Calculated properties

triclinic Ca<sub>2</sub>OSe (#2) was studied in DFT (r2SCAN), where its net magnetization equals 0.00 Bohr magnetons per atom.
hexagonal NaScTe<sub>2</sub> (#194) was studied in r²SCAN+rVV10, where its net magnetization equals 0.00 Bohr magnetons per atom.
Within DFT (r2SCAN), tetragonal C<sub>2</sub>CuNi<sub>2</sub> (#127) is found to have a net magnetization of 0.00 Bohr magnetons per atom.
Within DFT (r2SCAN), orthorhombic MgO<sub>3</sub>Ta (#60) is found to have a net magnetization of 0.00 Bohr magnetons per atom.
Within r²SCAN+rVV10, orthorhombic FrHgNdPoTe<sub>2</sub> (#63) (remark: 4f moments left out) is found to have a net magnetization of 0.00 Bohr magnetons per atom.
hexagonal Cu<sub>3</sub>Mg<sub>2</sub>O<sub>6</sub>Sb (#193) was studied in r²SCAN+U, where its net magnetization equals 0.00 Bohr magnetons per atom.
Within HSEsol, orthorhombic indium monoiodide (#63) is found to have a net magnetization of 0.00 Bohr magnetons per atom.
triclinic B<sub>3</sub>Ga<sub>2</sub> (#1) was studied in DFT (r2SCAN), where its net magnetization equals 0.00 Bohr magnetons per atom.